Relaxed structures from a DFT study of the gas-phase protolysis Al(NH2)2Cl + NH3 → Al(NH2)3 + HCl

They can include metastable forms and fragments. Learned potentials proposed many of the starting structures.

The reactants' complex (1 Al, 1 Cl, 7 H and 3 N atoms, singlet), relaxed in ωB97X-D3(BJ):
12
pbc="F F F"
Al 0.152 0.487 0.169
Cl 1.482 1.908 -0.755
N 0.727 -0.411 1.62
H 1.708 -0.479 1.852
H 0.2 -0.388 2.481
N -1.588 0.923 0.072
H -1.889 1.796 -0.334
H -2.273 0.621 0.748
N 0.351 -0.928 -1.274
H -0.118 -1.781 -0.98
H -0.076 -0.604 -2.138
H 1.326 -1.145 -1.462
